MnAl₅ (space group P6̄2m), +1.5% biaxial strain in (0001), no Poisson relaxation by DFT (PBEsol) => lowest q = 0 optical phonon frequency ν_opt (minus sign if imaginary) 164.0 cm^-1
RuAu₃ (space group Pm3̄m), lattice fixed to that of RuPt₃ by DFT (r2SCAN) => lowest q = 0 optical phonon frequency ν_opt (minus sign if imaginary) 116.7 cm^-1, total EPC strength λ 0.343, electron MFP at 300 K 5.263 nm